At the PET-OMat-S (machine-learned potential) level, rhombohedral NaAg₄Sb₂ in R3̄m, No. 166 shows a lowest Γ-point phonon frequency excluding acoustic modes (imaginary reported as negative) of 32.56 1/cm.